Calculated properties

Cs2SiH6(11-20) slab in P-3m1, 5.7 Å thin film / HSE06 / IP: 3.97 eV
Ba4Pd2Au in R-3m / PBEsol / DOS near EF (about ±0.4 eV): 0.574 states/eV per atom
VMn2As in Fm-3m, (110) surface, 8.0 Å film / PBEsol (remark: doubtful) / surface energy: 2.22 J m⁻²
Sr2GeO4 in Fddd, (010) surface, 10.4 Å film / HISS (remark: doubtful: it includes the strain energy of another functional's geometry) / surface energy: 1.00 J m⁻²
MgCu2 in P63/mmc, neutral Mg vacancy, 36-atom cell / LDA / DOS near EF (about ±0.4 eV): 0.366 states/eV per atom
VZnGa2(100) slab in I-4m2, 5.4 Å thin film / LDA / total magnetic moment per atom: 0.42 μ_B/atom
InAlNSb(11-20) slab in P3m1, 3.9 Å thin film / TM / IP: 5.16 eV
K2TeBr4I2 in I4/m, point defect Se_Te, site fraction 1/4 / LDA / calculated largest gap near EF: 1.649 eV / calculated energy gap between occupied and unoccupied states: 1.649 eV
SrPdSb(11-20) slab in P6_3/mmc, 4.5 Å thin film / r2SCAN / average nearest-neighbour interatomic distance: 2.782 Å / slab thickness d between the centres of the outermost atoms: 3.386 Å / minimum distance between any two atoms: 2.590 Å
SrBiO2Br(010) slab in P2_1/m, 6.4 Å thin film / HSE06 (remark: doubtful: the cell's symmetry or starting geometry may have kept it from a lower structure) / slab thickness d between the centres of the outermost atoms: 4.293 Å
AlB2-type chromium diboride(11-20) slab in P6/mmm, 7.4 Å thin film / PET-OMat-S (machine-learned potential) / surface energy: 2.59 J m⁻²
CdHgSe2 in Cm / r2SCAN / E_form: -0.50 eV per atom
ordered Ga0.6Al0.4P0.6Sb0.4 in Cm / r2SCAN / mean atomic volume: 23.7 Å³/atom
WTiMo2S8 in P3m1, point defect W_Mo^{0} (site 2 of 2), 36-atom simulation cell / optB88-vdW / DOS near EF (about ±0.4 eV): 0.143 states/eV per atom
Li4BaBi2(10-10) slab in R-3m, 7.0 Å thin film / PBEsol (remark: doubtful: the cells may differ in a second way, such as a distortion that only some of them made, so their differences needn't come from the stated change) / IP: 3.04 eV
FeRh2Se4 in P-1 / PBE0 / max. atomic spin moment ms: 3.546 μ_B
cobalt digermanide (CoGe2) in I4/mcm / HSE06 / calculated bandgap energy: 0.00 eV; vs observed: CoGe2 (phase not stated): band gap 0 eV (metallic, no gap)
Be2SeTe in I-42d / MGGAC / harmonic mean of the directional hole effective masses: 0.477 m_e
GeSbF5 in P1, Bi substituting for Sb (site 1 of 2), 1 in 4 / rVV10 / unit-cell edge length a: 6.043 Å / lattice parameter b: 5.885 Å / length of lattice vector c: 7.170 Å / average distance from the dopant site to its 5 nearest neighbors: 2.315 Å / ΔV_atom/V_atom: -0.994 %
In3SnBi(110) slab in C2/m, 8.3 Å thin film / HSE06 (remark: doubtful: it includes the strain energy of another functional's geometry) / surface energy: 0.32 J m⁻²
In3P2As in Pmm2, neutral P vacancy (site 1 of 3), 24-atom cell / r2SCAN / mean radial displacement of the defect's first coordination shell (positive outward): -0.231 Å / maximum host-atom displacement: 0.257 Å
Cu2AlBSe4 in I-4 / r2SCAN+D3(BJ) (remark: doubtful: it includes the strain energy of another functional's geometry) / E_form: -0.44 eV per atom
ordered Cd0.4Zn0.6Se0.4Te0.6(010) slab in Cm, 8.6 Å thin film / N12-SX / calculated bandgap energy: 2.46 eV
Ti2Co3Ni in R-3m, point defect Zr_Ti, site fraction 1/8 / HSEsol (remark: doubtful: the cells may be in different spin or electronic states, so their differences needn't come from the stated change) / DOS near EF (about ±0.4 eV): 0.533 states/eV per atom